With B2GP-PLYP-D3(BJ)//ωB97X-D3(BJ), we obtain for gaseous Sb(NH2)3 (name: triamidoantimony) (remark: not checked against measurements) a vertical ionization energy of 8.77 eV and an adiabatic ionization energy of 8.12 eV.

Calculations on the aqueous cleavage of the Sn-O bond of Sn(OH)3-OIn(OH)2(H2O) (a cluster model of an oxide of In, Ga, Zn or Sn, such as IGZO or ITO) by HF (3 additional explicit H₂O, etchant at 1 mol L⁻¹, path starting with binding of the new group at the metal center) with r2SCAN-D4/SMD//B3LYP-D4 (remark: this method missed its lab check; the metal has fewer neighbors than in many solids, so may react far more easily than its film; the metal may hold too few waters; ωB97M-V's barriers on metals are below measured ones; forms with a further bridge, which can be much lower, were left out) yield a Gibbs energy barrier at 25 °C (largest rise from the reactants or any minimum reached first) of 52.8 kJ/mol and a log10 of the Eyring rate per bond in s⁻¹ (25 °C, 1 mol/L of etchant) of 3.5.

Calculations on a Zn atom (bonded to 4 O; 4.00 Å from the defect) at interstitial H (charge +1; as a hydroxyl; nearest metals Zn at 2.5 Å, Zn at 2.7 Å, In at 2.7 Å, Zn at 2.7 Å and Ga at 2.8 Å) in amorphous In-Ga-Zn-O (In:Ga:Zn = 1:3:6) with r2SCAN (remark: not checked against measurements; a learned potential made the glass; includes a lasting rearrangement of the glass; without the cell's charged background, about 0.2 eV higher per unit of positive charge; with the core hole its sign may differ) yield an initial-state Zn 1s binding-energy shift (relative to its element's mean in the defect-free film) of 0.14 eV and an initial-state Zn 1s binding-energy shift (relative to the same atom without the defect) of 0.16 eV.

Calculations on the aqueous cleavage of the Si-O bond of Si(OSiH3)3-OH (a cluster model of SiO2) by H2PO4⁻ (3 further explicit waters, etchant at 1 mol/L, associative path) with ωB97M-V/SMD//B3LYP-D4 (remark: this method missed its lab check) yield a Gibbs energy barrier at 25 °C (largest rise from the reactants or any minimum reached first) of 52.1 kJ/mol, a log10 of the Eyring rate per bond in s⁻¹ (25 °C, 1 mol/L of etchant) of 3.7 and a log10 of the second-order Eyring rate constant per bond in L mol⁻¹ s⁻¹ (25 °C, dilute limit) of 3.7.

With TASK on r2SCAN geometries, we obtain for InGaZnO4 (R3m) with Al on 4% of the Zn sites (4.9×10²⁰ cm⁻³) (crystal with Ga and Zn in separate layers, periodic array of neutral dopants, at the undoped r2SCAN lattice, no spin-orbit coupling) (remark: not checked against measurements) a Fermi level above the conduction band edge of 0.712 eV.

With DD-r2SCAN + one-dimensional multiphonon theory with HSE06 coupling, we obtain for H<sub>i</sub>–H<sub>i</sub> in monoclinic HfO<sub>2</sub> (#14) (total magnetization (μB): 1 for q = -1, 0 for q = -2, metastable minimum for q = -2) (remark: one charge is never the lowest (negative U); the pair isn't bound at some charges; one vibration describes it poorly; such values missed their lab check badly, and real capture can be far faster) a direct multiphonon capture cross-section at 300 K (electron capture at charge -1) of 1.1e-15 cm².

With PBEsol + non-self-consistent spin-orbit coupling on rescaled r2SCAN geometries, we obtain for a substrate-free layer, 1.69 nm thick, parallel to the (111) plane of PtAl (#198) (24 atomic layers thick, inequivalent surfaces, Pt termination on top, cleaved 0.87 Å above the next Al plane, current in the [10-1] direction at 300 K) (remark: not checked against measurements) a ballistic conductance per width (Fermi level shifted by -0.2 eV) of 4.08 G₀/nm, a ballistic conductance per width (Fermi level shifted by -0.1 eV) of 4.37 G₀/nm, a ballistic conductance per width (Fermi level shifted by +0.1 eV) of 3.94 G₀/nm and a ballistic conductance per width (Fermi level shifted by +0.2 eV) of 3.35 G₀/nm.

Calculations on the reaction [C2F3O2]* + Mo(CO)6 → [C2F3O2]Mo(CO)5* + CO at a full inhibitor layer of CF3COOH (bound by CF3COOH + NH2* → C2O2F3* + NH3; 3.4 per nm²), less one molecule per cell, on amorphous Si<sub>3</sub>N<sub>4</sub> surface with 4.3 NH<sub>2</sub> nm⁻² and 4.3 NH nm⁻² (in-plane cell area 1.16 nm², pressure of the gas 10 Pa) with transition-state theory on HSE06-D3(BJ)//r2SCAN+rVV10 (remark: not checked against measurements; its edge-sharing tetrahedra may be unusually reactive; one patch of a glass that a learned potential made; the slab has a lower form; with estimated vibrations) yield a Arrhenius activation energy of the reaction from the adsorbed state (250 °C) of 1.52 eV, a log10 of the rate constant of the reaction from the adsorbed state in s⁻¹ (250 °C) of -1.8, a log10 of the reverse rate constant in s⁻¹ (250 °C) of 7.9 and a log10 of the reaction probability per collision (250 °C) of -12.9.

With RPBE, we obtain for a He<sub>i</sub> center in CaF2-type CoSi<sub>2</sub> (in the energetically most favorable arrangement on its migration route) (remark: not checked against measurements) an isotropic principal value of the elastic dipole (positive if it expands the crystal) of 4.3 eV.

Calculations on the reaction RuO4 → RuO4* (with its Ru=O added across a bond of the surface's Si, which opens) on dehydrated surface of amorphous SiO<sub>2</sub> bearing strained, exposed Si centers and 1.4 free OH groups per square nanometer (in-plane cell area 1.45 nm², pressure of the gas 10 Pa) with transition-state theory on HSE06-D3(BJ)//r2SCAN+rVV10 (remark: r2SCAN+rVV10 missed its lab check on sticking probabilities; its electronic state is in doubt; no saddle was found; one patch of a glass that a learned potential made; the product can fall back, so it assumes a further step that takes 1 s; the slab has a lower form) yield a log10 of the net rate per site in s⁻¹, ignoring competing reactions (150 °C) of -3.1, a log10 of the net rate per site in s⁻¹, ignoring competing reactions (250 °C) of -5.0, a log10 of the net rate per site in s⁻¹, ignoring competing reactions (350 °C) of -6.3 and a log10 of the net rate per site in s⁻¹, ignoring competing reactions (450 °C) of -7.2.

Calculations on an O atom (bonded to 2 Ga and 1 Zn; 3.47 Å from the defect) at an O vacancy (charge 0; the missing O was bonded to 2 Ga and 2 Zn; nearest metals Zn at 1.7 Å, Ga at 1.8 Å, Ga at 1.8 Å, Zn at 2.6 Å and Zn at 3.1 Å) in amorphous Ga-Zn oxide (Ga:Zn = 1:1) with r2SCAN (remark: not checked against measurements; a learned potential made the glass; with the core hole its sign may differ) yield an initial-state O 1s binding-energy shift (relative to its element's mean in the defect-free film) of 0.28 eV and an initial-state O 1s binding-energy shift (relative to the same atom without the defect) of -0.11 eV.

Calculations on chlorine-assisted abstraction CH<sub>3</sub>CH<sub>2</sub>OH* + Cl* → CH<sub>3</sub>CH<sub>2</sub>O* + HCl* on Rh(111) precovered with 6.0 Cl per nm² (supercell area of 1.01 nm²) with optB88-vdW//rev-vdW-DF2 (remark: not checked against measurements) yield a reaction energy (each species adsorbed separately) of 0.98 eV.

Calculations on gaseous TiClBr (name: bromochlorotitanium) with ωB97M-V//ωB97X-D3(BJ) yield a Ti 3d share of the orbital emptied by vertical ionization of 59 %, a Ti 4s share of the orbital emptied by vertical ionization of 32 % and a root-mean-square radius of the orbital emptied by vertical ionization of 1.4 Å.

Calculations on Mg<sub>Hf</sub>–H<sub>i</sub> in HfZrO<sub>4</sub> (#7) (polar orthorhombic phase, Hf and Zr in alternate (001) planes, charge -1, atom: O with 2 Zr at 2.08 to 2.21 Å, 1 Hf at 2.16 Å and 1 Mg at 2.16 Å, 2.2 Å from the defect) with HSE06 ΔSCF on r2SCAN geometries (remark: such values missed their lab check) yield a core-level O 1s binding-energy shift (relative to the same site in the perfect crystal) of -0.61 eV and a core-level O 1s binding-energy shift (relative to the mean over O's sites in the perfect crystal) of -0.37 eV.

Calculations on a C atom (in C2H6N; bonded to 3 H and N; one of 2 alike) of the adsorbed product of the step Hf(NMe2)4 → Hf(NMe2)3* + NMe2* on pristine Al(111) (0.91 nm⁻² coverage) with PBEsol ΔSCF on r2SCAN+rVV10 geometries (remark: not checked against measurements; the product may have lower forms) yield a core-level C 1s binding-energy shift (relative to C bonded to 3 H and N in gaseous Hf(NMe2)4, after adding the adsorbate-free surface's work function) of -1.26 eV.

Calculations on an ordered monolayer of the alkyne C14H26 (R-C≡CH → RCC* + ½ H2, R = dodecyl) on pristine Cu(100) (coverage 5.26 molecules nm⁻², 2 per surface cell) with BEEF-vdW on rev-vdW-DF2 geometries (remark: this kind of calculation missed its lab check; such changes were mostly too negative) yield a change in work function on coating of -1.86 eV.

Calculations on magnesium-doped ZrO<sub>2</sub> in the polar Pca2_1 phase, Mg on 3.12% of cation sites with compensating V_O on 1.56% of O sites ((111) thin film under +3% biaxial strain, one quasirandom Zr<sub>31</sub>MgO<sub>63</sub> supercell) with HSE06 on r2SCAN+rVV10 geometries (remark: not checked against measurements; the polar phase is strongly distorted) yield a calculated band gap (counting any defect levels) of 5.22 eV.

With ωB97X-D3(BJ), we obtain for gaseous VEtCl3⁺ (singlet, cation of: trichloro(ethyl)vanadium) a zero-point energy of 1.887 eV.

Calculations on an O atom (bonded to 1 In and 2 Ga; 2.40 Å from the defect) at interstitial H (charge -1; as a hydroxyl; nearest metals Ga at 2.5 Å, Ga at 2.5 Å, Ga at 2.8 Å, Ga at 2.9 Å and In at 3.0 Å) in glassy InGaZnO<sub>4</sub> with r2SCAN (remark: not checked against measurements; a learned potential made the glass; metals trap two of the electrons, and in HSE06 such forms are almost never as stable as charge +1; includes a lasting rearrangement of the glass; without the cell's charged background, about 0.2 eV higher per unit of positive charge; with the core hole its sign may differ) yield an initial-state O 1s binding-energy shift (relative to its element's mean in the defect-free film) of -0.04 eV and an initial-state O 1s binding-energy shift (relative to the same atom without the defect) of -0.21 eV.

With r2SCAN, we obtain for an atom of sulfur in place of silicon at the coincidence boundary between (0001)-oriented ruthenium and the Si-terminated (111) face of CoSi<sub>2</sub> (substituting on the most open Si site, one solute atom per 0.86 nm², matched at 7:13 surface cells, rotated by 5.2°, Ru strained by 2% and 2%) (remark: not checked against measurements; an idealized interface, with no sites tried inside the Ru) a segregation energy from a substitutional site in bulk CoSi2 (negative if bound) of 0.15 eV.

Calculations on an O atom (bonded to 3 Ga; 2.43 Å from the defect) at an O vacancy holding one H (charge -1; as H on metal; the missing O was bonded to 3 Ga; nearest metals Ga at 1.6 Å, In at 1.8 Å, Ga at 2.1 Å, Ga at 3.1 Å and Ga at 3.4 Å) in amorphous In-Ga oxide (In:Ga = 1:5) with LAK on r2SCAN geometries (remark: such values missed their lab check; a learned potential made the glass; metals trap two of the electrons, and in HSE06 such forms are almost never as stable as charge +1) yield a quadrupole coupling C_Q of ¹⁷O of 6.05 MHz.

Calculations on an In atom (bonded to 6 O; 2.87 Å from the defect) at interstitial H (charge +1; as a hydroxyl; nearest metals In at 2.9 Å, In at 2.9 Å, In at 2.9 Å, In at 3.1 Å and In at 3.1 Å) in glassy In<sub>2</sub>O<sub>3</sub> with HSE06 on r2SCAN geometries (remark: such values missed their lab check, which had only other elements; a learned potential made the glass) yield a quadrupole coupling C_Q of ¹¹⁵In of 242 MHz.

With B2GP-PLYP-D3(BJ)//ωB97X-D3(BJ), we obtain for the gas-phase ion-pair formation e⁻ + CF3CH=CF2 → CF3CCF2⁺ (rearranged) + H⁻ + e⁻ (parent molecule: 1,1,3,3,3-pentafluoropropene) (remark: not checked against measurements) a thermochemical threshold energy at 0 K of 12.19 eV.

Calculations on the (110) twin boundary of C54-structured TiSi<sub>2</sub> (a < b < c setting) with r2SCAN (remark: not checked against measurements; a lower structure may exist) yield a grain boundary energy of 0.934 J/m² and an excess volume per area of 0.28 Å.

With HSE06 + Boltzmann transport with a constant mean free path, we obtain for Y<sub>2</sub>Ni<sub>2</sub>Sn (#71) (relaxed using the r2SCAN functional, a the shortest axis and c the longest) (remark: the same calculation in r2SCAN missed its lab check; a component's sign depends on the scattering that is assumed) an ordinary weak-field Hall coefficient at 295 K (negative if electron-like) (field along a) of -4.18 ×10⁻¹⁰ m³/C, an ordinary weak-field Hall coefficient at 295 K (negative if electron-like) (field along b) of -4.08 ×10⁻¹⁰ m³/C, an ordinary weak-field Hall coefficient at 295 K (negative if electron-like) (field along c) of 1.32 ×10⁻¹⁰ m³/C and an ordinary weak-field Hall coefficient at 295 K (negative if electron-like) (averaged over directions) of -2.31 ×10⁻¹⁰ m³/C.

Calculations on one impact of a neutral 5 eV H atom on bare Ru(0001) surface (normal impact on a slab at 0 K, aimed 0.1 Å away from the topmost Ru, with a top Ru atom 0.10 Å off the incident axis and another Ru, 2.0 Å deep, 1.48 Å off it, signed depth from the topmost host atom, negative outward) with r2SCAN molecular dynamics (remark: one trajectory, not a mean; leaves out the loss to the electrons, which may be larger) yield a kinetic energy of the projectile (at 10.3 fs) of 5.92 eV.

Calculations on dissociative electron ionisation of an isolated ReO<sub>3</sub>Cl molecule into ReO<sub>2</sub>Cl⁺, atomic oxygen and 2 outgoing electrons with CCSD(T)//ωB97X-D3(BJ) (remark: not checked against measurements; some of this molecule's thresholds have a large triples correction) yield a thermochemical threshold energy at 0 K of 15.70 eV.

With r2SCAN, we obtain for 3.0×10²¹ cm⁻³ As-doped SiC (polytype 4H, P63mc, Si-site dopant fraction 6.25%) (periodic neutral impurity centers of 3m symmetry, pseudo-cubic site with a first shell of 4 C, pristine r2SCAN lattice vectors, non-SOC calculation) (remark: not checked against measurements; another form is close in energy, and other methods may prefer it) a Fermi level above the conduction band edge (undoped host with as many electrons in rigid bands) of 0.545 eV and a density of states at the Fermi level (undoped host with as many electrons in rigid bands) of 1.1e+22 per eV per cm³.

With r2SCAN+SOC, we obtain for L21 Ni<sub>2</sub>VAl (remark: not checked against measurements; the lattice has imaginary phonons at 295 K in one or more functionals) a ballistic conductance per area (across the (001) plane) of 0.641 ×10¹⁵ S/m², a ballistic conductance per area (across the (110) plane) of 0.670 ×10¹⁵ S/m², a ballistic conductance per area (across the (111) plane) of 0.697 ×10¹⁵ S/m² and a ballistic conductance per area (mean over all planes) of 0.673 ×10¹⁵ S/m².

With r2SCAN+rVV10//rev-vdW-DF2, we obtain for the elementary step BHN(C(CH<sub>3</sub>)(NCH<sub>3</sub>))(CH<sub>3</sub>)* → BH* + Me-amd* on the (111) surface of nickel (Me-amd: N,N'-dimethylacetamidinate) (remark: the same calculation in rev-vdW-DF2 missed its lab check) an activation barrier from the adsorbed reactant of 0.83 eV.

With r2SCAN, we obtain for columnar-ordered La-substituted wurtzite AlN (La on 25% of cation sites, filled columns parallel to the c axis) (Al<sub>36</sub>La<sub>12</sub>N<sub>48</sub> supercell, cell shape and volume relaxed to zero stress) (remark: the same calculation in r2SCAN+rVV10 missed its lab check) an optical permittivity perpendicular to c of 5.60 and an optical permittivity along c of 5.40.

With HSE06 on r2SCAN+rVV10 geometries, we obtain for Sr-doped antipolar orthorhombic Pbca HfO<sub>2</sub> with 3.12% Sr on the cation sites and 1.56% charge-compensating O vacancies on the O sites (polar-phase (001) in-plane lattice, ε<sub>∥</sub> = +3%, this phase in its lowest-energy epitaxial orientation, single quasirandom Hf<sub>31</sub>SrO<sub>63</sub> supercell) (remark: not checked against measurements) a highest filled level relative to the polar Pca21 film's (aligned at the anions) of -0.14 eV and a lowest empty level relative to the polar Pca21 film's (aligned at the anions) of 0.52 eV.